Simulation summary

When the C_{Si}–Cu_{i} complex in α-quartz SiO2 in P3_221 (charge 0, C1 symmetry, local vibrational mode: the highest of 3, mainly a stretch of O-C) is calculated with DFT-r2SCAN (remark: its lab check passed, but had no case like this), the isotope shift of the harmonic wavenumber (¹³C in place of ¹²C at the defect's C) is -25.9 cm-1 and the isotope shift of the harmonic wavenumber (¹⁸O in place of ¹⁶O at an O 1.28 Å from the defect's C) is -34.5 cm-1.